Computed values

Calculations on the Ge–Be complex (Ge_{Si}–Be_{Si}) in 4H-CSi in No. 186 (4H polytype, charge -1, spin 1/2, on the hexagonal site of Si and the hexagonal site of Si, about C1 symmetry, nucleus: Si with 4 C at 1.85 to 1.90 Å, 1.85 Å from the atom with the most spin, mean of 2 alike) with HSE06 (remark: the isotropic part lacks core polarization) yield a Fermi-contact hyperfine coupling a for silicon-29 of 25.0 MHz and an A_dip(²⁹Si) (A∥ = A_iso + 2A_dip) of 0.57 MHz.